Calculated properties

compound, space group, system, theory, result
Mg2Ir2Zn3, C2/m, 193Ir Mössbauer spectrum, DFT-r2SCAN, quadrupole splitting (QS) at the Ir site -0.81 mm/s; principal EFG component V_zz at the Ir site -4.66 ×10²¹ V/m²; EFG asymmetry parameter η at the Ir site 0.88
Hf2RuIr, Cmcm, 193Ir Mössbauer spectrum, DFT-r2SCAN, quadrupole splitting (QS) at the Ir site 2.90 mm/s; principal EFG component V_zz at the Ir site 18.3 ×10²¹ V/m²; EFG asymmetry parameter η at the Ir site 0.41
CsHgIrF6, P312, 193Ir Mössbauer spectrum, DFT-r2SCAN, quadrupole splitting (QS) at the Ir site -0.70 mm/s; principal EFG component V_zz at the Ir site -4.56 ×10²¹ V/m²; EFG asymmetry parameter η at the Ir site 0.00
Rb6AuI5, C2/m, 197Au Mössbauer spectrum, r2SCAN+rVV10, quadrupole splitting (QS) at the Au site 0.02 mm/s; principal EFG component V_zz at the Au site 0.164 ×10²¹ V/m²; EFG asymmetry parameter η at the Au site 0.84
Na2AcIrO6, P2_1/c, 193Ir Mössbauer spectrum, DFT-r2SCAN, quadrupole splitting (QS) at the Ir site 2.21 mm/s; principal EFG component V_zz at the Ir site 13.1 ×10²¹ V/m²; EFG asymmetry parameter η at the Ir site 0.78
CaYAuTe3, C2/m, 197Au Mössbauer spectrum, r2SCAN+rVV10, quadrupole splitting (QS) at the Au site 1.11 mm/s; principal EFG component V_zz at the Au site 9.68 ×10²¹ V/m²; EFG asymmetry parameter η at the Au site 0.69
NaAuH3, P-1, 197Au Mössbauer spectrum, r2SCAN+rVV10, quadrupole splitting (QS) at the Au site -9.30 mm/s; principal EFG component V_zz at the Au site -87.7 ×10²¹ V/m²; EFG asymmetry parameter η at the Au site 0.02
Ba5Mg4Au4, I4/m, 197Au Mössbauer spectrum, DFT-r2SCAN, quadrupole splitting (QS) at the Au site 1.78 mm/s; principal EFG component V_zz at the Au site 16.3 ×10²¹ V/m²; EFG asymmetry parameter η at the Au site 0.43
CaMnIrP2, I-4m2, 193Ir Mössbauer spectrum, DFT-r2SCAN, quadrupole splitting (QS) at the Ir site 1.17 mm/s; principal EFG component V_zz at the Ir site 7.61 ×10²¹ V/m²; EFG asymmetry parameter η at the Ir site 0.08
LaIr3Ga2, P6/mmm, 193Ir Mössbauer spectrum, DFT-r2SCAN, quadrupole splitting (QS) at the Ir site -2.77 mm/s; principal EFG component V_zz at the Ir site -16.0 ×10²¹ V/m²; EFG asymmetry parameter η at the Ir site 0.87
La2AuGa, P21/m, 197Au Mössbauer spectrum, DFT-r2SCAN, quadrupole splitting (QS) at the Au site 3.58 mm/s; principal EFG component V_zz at the Au site 33.8 ×10²¹ V/m²; EFG asymmetry parameter η at the Au site 0.02
BaNiAuGa2, P4/nmm, 197Au Mössbauer spectrum, DFT-r2SCAN, quadrupole splitting (QS) at the Au site -0.21 mm/s; principal EFG component V_zz at the Au site -2.00 ×10²¹ V/m²; EFG asymmetry parameter η at the Au site 0.00
NiPt4Au, P4/mmm, 197Au Mössbauer spectrum, DFT-r2SCAN, quadrupole splitting (QS) at the Au site -0.15 mm/s; principal EFG component V_zz at the Au site -1.44 ×10²¹ V/m²; EFG asymmetry parameter η at the Au site 0.00
Ba6AuZn2N, P2_1/c, 197Au Mössbauer spectrum, DFT-r2SCAN, quadrupole splitting (QS) at the Au site 0.37 mm/s; principal EFG component V_zz at the Au site 3.44 ×10²¹ V/m²; EFG asymmetry parameter η at the Au site 0.37
Sc4CuAu2Ga, R-3m, 197Au Mössbauer spectrum, DFT-r2SCAN, quadrupole splitting (QS) at the Au site 0.04 mm/s; principal EFG component V_zz at the Au site 0.35 ×10²¹ V/m²; EFG asymmetry parameter η at the Au site 0.00
La3IrIn, Cmmm, 193Ir Mössbauer spectrum, DFT-r2SCAN, quadrupole splitting (QS) at the Ir site -6.10 mm/s; principal EFG component V_zz at the Ir site -35.9 ×10²¹ V/m²; EFG asymmetry parameter η at the Ir site 0.81